Computed values

At the MS2 level, CNb₂V [P6₃/mmc] (remark: not the ground state) shows a net spin moment of 0.43 μ_B/atom.